The reaction O-H* + MoCl5 → O-MoCl4* + HCl at a full inhibitor layer of aniline (bound by aniline + OH* → C6H6N* + H2O; 3.9 per nm²), less one molecule per cell, on amorphous Ta2O5 film surface with an areal OH density of 4.7/nm² (supercell area of 1.27 nm²) was studied in r²SCAN+rVV10 (remark: not checked against measurements; one patch of a glass that a learned potential made; the adsorbed precursor is ionized, so this holds only at about one per cell; the slab has a lower form), where its barrier height measured from the adsorbed state equals 0.75 eV. The reaction GeCl4 → GeCl3* + Cl* (opening one of the surface's Si-Si bonds) on Cl/Si(100)-(2×1) at one Cl per dimer atom (supercell area of 1.18 nm²) was studied in HSE06-D3(BJ)//r²SCAN+rVV10 (remark: r2SCAN+rVV10 missed its lab check on barriers; a higher saddle may lie on the way; its electronic state is in doubt; the saddle covers only part of the step), where its barrier height measured from the adsorbed state equals 2.24 eV and its transition-state level, with the zero of energy at the separated reactants equals 1.87 eV. Within rev-vdW-DF2//r²SCAN+rVV10, the reaction O-Zr(C5H5)(NMe2)2* + H → O-Zr(C5H5)(NMe2)* + HNMe2 (ligand's removal by a hydrogen atom; following O-H* + ZrCp(NMe2)3 → O-Zr(C5H5)(NMe2)2* + HNMe2; the grafted Zr is bonded to one O of the surface) on α-cristobalite SiO2(101) with 4.9 single silanols per nm² (1.63 nm² cell) (remark: not checked against measurements; the surface has already gained unpaired spins) is found to have a ΔE‡ (from the adsorbed state) of 0.12 eV. Within ωB97M-V//r²SCAN+rVV10, the reaction Zr(NMe2)4 → ZrC8H24N4* (in which the surface's N-Si bond parts; Zr(NMe2)4 = tetrakis(dimethylamido)zirconium) on amorphous Si3N4 with 4.3 NH2 and 4.3 NH per nm² (1.16 nm² cell) (remark: r2SCAN+rVV10 missed its lab check on barriers; its edge-sharing tetrahedra may be unusually reactive; one patch of a glass that a learned potential made; the slab has a lower form) is found to have a barrier height measured from the adsorbed state of 1.24 eV and a transition-state level, with the zero of energy at the separated reactants of -0.06 eV. Within RPBE//r²SCAN+rVV10, the reaction O-H* + SiMe3(NMe2) → O-SiMe3* + HNMe2 (first ligand exchange) on OH-covered a-HfO2 with 6.7 OH nm⁻² (surface supercell of 1.19 nm²) (remark: r2SCAN+rVV10 missed its lab check on barriers; one patch of a glass that a learned potential made; the saddle covers only part of the step) is found to have a ΔE‡ (from the adsorbed state) of 1.36 eV, a ΔE‡ measured from the infinitely separated reactants of 1.63 eV, a backward barrier from the adsorbed products of 1.56 eV and a max(Ej − Ei) over all states i and later states j of the reaction path, including the desorbed state of 1.63 eV. Within optB88-vdW//r²SCAN+rVV10, the reaction [C5H9O2]* + MoO2Cl2 → Cl* + [C5H9O2]MoO2Cl* at a full inhibitor layer of pivalic acid (bound by tBuCOOH → C5H9O2* + ½ H2; 3.9 per nm²), less one molecule per cell, on clean (100)-oriented TiN surface (supercell area of 1.78 nm²) (remark: not checked against measurements; a higher saddle may lie on the way; an unconfirmed saddle; other bonds change too; the adsorbed precursor is ionized, so this holds only at about one per cell) is found to have a barrier height measured from the adsorbed state of 2.19 eV. Within optB88-vdW//r²SCAN+rVV10, the reaction Ru(EtCp)(dmpd) → Ru(EtCp)* + dmpd* (Ru(EtCp)(dmpd) = (2,4-dimethylpentadienyl)(ethylcyclopentadienyl)ruthenium) on bare Mo(110) surface (supercell area of 1.12 nm²) (remark: r2SCAN+rVV10 missed its lab check on barriers; a higher saddle may lie on the way; crowded by its periodic images; the adsorbed molecule has a nearly broken bond) is found to have a barrier height measured from the adsorbed state of 0.97 eV. Within RPBE//r²SCAN+rVV10, the reaction SiH2Cl* + H* → SiH2* + HCl(g) (elimination from an adsorbed fragment; the group's Cl leaves with the other site's H) at the two atoms of one dimer (Ge-SiH2Cl and Ge-H) on otherwise H-covered Si(001)-2×1 (2.36 nm² cell) (remark: not checked against measurements; a lower path may exist) is found to have an Ea from the start of the path of 2.65 eV. Within HSE06-D3(BJ)//r²SCAN+rVV10 with a CCSD(T) cluster correction, the etch step (*Ge)2(*GeCl)GeCl + HF(g) → (*Ge)2(*GeCl)GeF + HCl(g) (HF replacing Cl) on germanium (100) surface in the 2×1 reconstruction with one chlorine atom at each end of every dimer (in-plane cell area of 1.28 nm²) (remark: r2SCAN+rVV10 missed its lab check on barriers) is found to have a barrier height ΔE‡ above the adsorbed pre-reaction complex of 1.23 eV, a transition-state energy minus the sum of the isolated reactant energies of 1.03 eV, a backward barrier from the surface-bound products of 0.72 eV and a max(E_later − E_earlier) over all pairs of states on the reaction pathway, desorption included of 1.23 eV. The reaction SiH2(g) + CH3* → CH2(SiH3)* (insertion in a surface bond) at a surface Si atom at a step's edge on stepped (000-1) surface of 4H-SiC (bilayer step height), all other surface sites capped by H (co-adsorbed H on an adjacent Si, slab supercell with 2.62 nm² surface area per side) was studied in HSE06-D3(BJ)//r²SCAN+rVV10 (remark: not checked against measurements), where its ΔE‡ (from the adsorbed state) equals 1.04 eV and its backward reaction barrier equals 3.05 eV. The reaction OH* + EtOH → OEt* + H2O (EtOH = ethanol) on Cu2O(100) with 5.6 bridging OH per nm² (a model of copper's native oxide) (1.43 nm² cell) was studied in r²SCAN+rVV10 (remark: this method missed its lab check on barriers; a lower path may exist), where its barrier height measured from the adsorbed state equals 0.72 eV and its transition-state level, with the zero of energy at the separated reactants equals -0.05 eV. The reaction SiMe3(NEt2) → SiMe3* + NEt2* (SiMe3(NEt2) = (diethylamino)trimethylsilane) on bare W(110) surface (supercell area of 1.13 nm²) was studied in r²SCAN+rVV10 (remark: this method missed its lab check on barriers), where its barrier height measured from the adsorbed state equals 0.65 eV and its transition-state level, with the zero of energy at the separated reactants equals -0.53 eV.